Within DFT-PBEsol, Co$_{7}$Ga in I4/mmm is found to have a lowest q = 0 optical phonon frequency ν$_{opt}$ (minus sign if imaginary) of 130.3 1/cm. Within DFT-PBEsol, Pb$_{3}$F$_{4}$Br$_{2}$ in P$\bar{3}$m1 is found to have a C33 of 16.18 GPa and a C44 of 4.83 GPa.